formula & system & functional & remark & result \\
\hline
amorphous 4:2:3 indium-gallium-zinc oxide & In atom (neighbours O at 2.05, 2.06, 2.07, 2.09 and 2.52 Å; nearest metal Zn at 3.18 Å; 2.58 Å from the defect) at interstitial H (charge +1; as a hydroxyl; nearest metals In at 2.6 Å, In at 2.7 Å, In at 2.8 Å, In at 2.9 Å and Ga at 3.1 Å) & HSE06 on r2SCAN geometries & such values missed their lab check, which had only other elements; a learned potential made the glass & ¹¹⁵In quadrupolar coupling constant C_Q 172 MHz; quadrupolar asymmetry 0.26 \\
low-density amorphous InGaZnO4 (4.75 g/cm³) & In atom (with a share of the trapped electrons; neighbours O at 2.13, 2.14, 2.14, 2.19 and 2.38 Å; nearest metal Zn at 2.88 Å; 2.39 Å from the defect) at an O vacancy holding one H (charge -1; as H on metal; the missing O was bonded to 2 In, 1 Ga and 1 Zn; nearest metals In at 1.7 Å, Ga at 2.0 Å, In at 2.4 Å, Zn at 2.7 Å and Zn at 3.4 Å) & LAK on r2SCAN geometries & such values missed their lab check, which had only other elements; a learned potential made the glass; it may ionize in a larger cell; metals trap two of the electrons, and in HSE06 such forms are almost never as stable as charge +1 & ¹¹⁵In quadrupolar coupling constant C_Q 168 MHz; quadrupolar asymmetry 0.08 \\
amorphous In-Zn mixed oxide with a molar In-to-Zn ratio of 2:1 & In atom (bonded to 5 O; 2.74 Å from the defect) at interstitial H (charge +1; as a hydroxyl; nearest metals In at 2.6 Å, Zn at 2.6 Å, In at 2.7 Å, In at 2.7 Å and In at 3.0 Å) & r2SCAN & such values missed their lab check, which had only other elements; a learned potential made the glass; includes a lasting rearrangement of the glass & ¹¹⁵In quadrupolar coupling constant C_Q -223 MHz; quadrupolar asymmetry 0.65 \\
amorphous In-Ga-Zn oxide (In:Ga:Zn = 3:2:1) & In atom (bonded to 6 O at 2.11 to 2.45 Å), defect-free, quenched sample 7 & LAK on r2SCAN geometries & such values missed their lab check, which had only other elements; a learned potential made the glass & ¹¹⁵In quadrupolar coupling constant C_Q 93 MHz \\
amorphous 2:1:3 indium-gallium-zinc oxide & In atom (bonded to 4 O; to 5 O without the defect; 2.46 Å from the defect) at an O vacancy (charge +2; the missing O was bonded to 2 In and 1 Zn; nearest metals In at 2.3 Å, In at 2.5 Å, Zn at 2.8 Å, Ga at 2.9 Å and Ga at 3.0 Å) & LAK on r2SCAN geometries & such values missed their lab check, which had only other elements; a learned potential made the glass & ¹¹⁵In quadrupolar coupling constant C_Q 240 MHz \\
amorphous 2:3:1 indium-gallium-zinc oxide & In atom (bonded to 7 O; to 6 O without the defect; 3.79 Å from the defect) at interstitial H (charge -1; as H on metal; nearest metals In at 1.9 Å, In at 1.9 Å, In at 2.8 Å, Ga at 3.0 Å and Ga at 3.1 Å) & LAK on r2SCAN geometries & such values missed their lab check, which had only other elements; a learned potential made the glass; usually not the lowest form at this charge; includes a lasting rearrangement of the glass & ¹¹⁵In quadrupolar coupling constant C_Q -93 MHz \\
amorphous 1:4:1 indium-gallium-zinc oxide & In atom (bonded to 5 O; 3.84 Å from the defect) at an O vacancy (charge 0; the missing O was bonded to 3 Ga; nearest metals Ga at 1.4 Å, Ga at 1.7 Å, Ga at 2.4 Å, Ga at 3.5 Å and In at 3.6 Å) & r2SCAN & such values missed their lab check, which had only other elements; a learned potential made the glass & ¹¹⁵In quadrupolar coupling constant C_Q -280 MHz; quadrupolar asymmetry 0.46 \\
amorphous In-Zn mixed oxide with a molar In-to-Zn ratio of 5:1 & In atom (bonded to 6 O; 3.71 Å from the defect) at an O vacancy (charge +2; the missing O was bonded to 3 In; nearest metals In at 1.9 Å, In at 2.1 Å, In at 3.0 Å, In at 3.6 Å and In at 3.7 Å) & HSE06 on r2SCAN geometries & such values missed their lab check, which had only other elements; a learned potential made the glass; includes a lasting rearrangement of the glass & ¹¹⁵In quadrupolar coupling constant C_Q 268 MHz \\
amorphous In-Ga oxide (In:Ga = 3:1) & In atom (bonded to 6 O; 3.80 Å from the defect) at an O vacancy with one H 2.3 Å away (charge -1; as H on metal; the missing O was bonded to 3 In; the metals nearest to the vacant site are In at 1.3 Å, In at 2.0 Å, In at 2.5 Å, In at 3.7 Å and In at 3.8 Å) & r2SCAN & such values missed their lab check, which had only other elements; a learned potential made the glass; the structure isn't a minimum in HSE06; it may ionize in a larger cell; metals trap two of the electrons, and in HSE06 such forms are almost never as stable as charge +1 & ¹¹⁵In quadrupolar coupling constant C_Q 160 MHz; quadrupolar asymmetry 0.77 \\
amorphous In-Ga-Zn oxide (In:Ga:Zn = 3:1:1) & In atom (bonded to 6 O; 3.48 Å from the defect) at an O vacancy (charge +2; the missing O was bonded to 3 In and 1 Zn; nearest metals In at 2.5 Å, In at 2.6 Å, Zn at 2.7 Å, In at 2.9 Å and In at 3.4 Å) & r2SCAN & such values missed their lab check, which had only other elements; a learned potential made the glass; the sign means little, as η is near 1 & ¹¹⁵In quadrupolar coupling constant C_Q -147 MHz; quadrupolar asymmetry 0.90 \\
amorphous In2O3 & In atom (neighbours O at 2.14, 2.17, 2.18, 2.25 and 2.28 Å; H at 1.85 Å; nearest metal In at 3.21 Å; 1.85 Å from the defect) at interstitial H (charge -1; as H on metal; nearest metals In at 1.9 Å, In at 2.8 Å, In at 2.8 Å, In at 3.1 Å and In at 3.5 Å) & r2SCAN & such values missed their lab check, which had only other elements; a learned potential made the glass; usually not the lowest form at this charge; the sign means little, as η is near 1 & ¹¹⁵In quadrupolar coupling constant C_Q 84 MHz; quadrupolar asymmetry 0.87 \\
amorphous 1:1:2 indium-gallium-zinc oxide & In atom (bonded to 6 O at 2.12 to 2.36 Å), defect-free, melt-quenched sample 8 & LAK on r2SCAN geometries & such values missed their lab check, which had only other elements; a learned potential made the glass; the sign means little, as η is near 1 & ¹¹⁵In quadrupolar coupling constant C_Q -156 MHz \\